With HISS, we obtain for Ag2Al (C2/c) (on the lattice of Ag2In) a density of states N(E) averaged over approximately EF ± 0.2 eV of 0.277 states/eV per atom.

With r²SCAN+rVV10, we obtain for LiPtGa (P63/mmc) (on the lattice of ZrPtGa) a density of states N(E) averaged over approximately EF ± 0.2 eV of 0.328 states/eV per atom.

Calculations on β-lithium aluminide (+2.25% biaxial strain in the (110) plane) with SOGGA yield a density of states N(E) averaged over approximately EF ± 0.2 eV of 0.205 states/eV per atom, a mean magnitude of the group velocity on the Fermi surface of 5.595 10⁵ m/s, a Drude plasma energy ħω_p averaged over directions of 3.247 eV, a direction-averaged ρλ of 29.66 10⁻¹⁶ Ω m², a ΔE vs. the undeformed cell of 5.462 meV per atom and a mean in-plane stress (negative in compression) of 2.655 GPa.

With optB88-vdW, we obtain for V2Mn (I4/mmm) (-1.5% biaxial strain in the (110) plane, other dimensions held) a density of states N(E) averaged over approximately EF ± 0.2 eV of 0.493 states/eV per atom, a mean magnitude of the group velocity on the Fermi surface of 5.330 10⁵ m/s, a ΔE vs. the undeformed cell of 9.245 meV per atom and a mean in-plane stress (negative in compression) of -8.233 GPa.

Calculations on MgNb2Ir3 (P4/mmm) with r2SCAN yield a density of states N(E) averaged over approximately EF ± 0.2 eV of 0.750 states/eV per atom.

Calculations on fluorite-type PtGa2 (Fm-3m) with MS-B86bl yield a density of states N(E) averaged over approximately EF ± 0.2 eV of 0.369 states/eV per atom, a mean magnitude of the group velocity on the Fermi surface of 10.86 10⁵ m/s, a Drude plasma energy ħω_p averaged over directions of 8.324 eV and a direction-averaged ρλ of 8.099 10⁻¹⁶ Ω m².

With HSE06, we obtain for TaAgNi2 (I4/mmm) a density of states N(E) averaged over approximately EF ± 0.2 eV of 0.502 states/eV per atom and a mean magnitude of the group velocity on the Fermi surface of 2.862 10⁵ m/s.

With SOGGA, we obtain for TiTaWRu3 (P3m1) a density of states N(E) averaged over approximately EF ± 0.2 eV of 1.213 states/eV per atom.

With vdW-DF-cx, we obtain for Hf2TiN3 (I4/mmm) a density of states N(E) averaged over approximately EF ± 0.2 eV of 0.330 states/eV per atom.

Calculations on Ti2Au2NiCuZn2 (P-4m2) with vdW-DF3-opt1 yield a density of states N(E) averaged over approximately EF ± 0.2 eV of 0.667 states/eV per atom.

Calculations on TaCu2In (Fm-3m) (+1% biaxial strain in the (110) plane) with vdW-DF3-opt1 yield a density of states N(E) averaged over approximately EF ± 0.2 eV of 0.505 states/eV per atom and a mean magnitude of the group velocity on the Fermi surface of 3.452 10⁵ m/s.

Calculations on L12 NbRu3 with HSE06 yield a density of states N(E) averaged over approximately EF ± 0.2 eV of 0.882 states/eV per atom and a mean magnitude of the group velocity on the Fermi surface of 6.089 10⁵ m/s.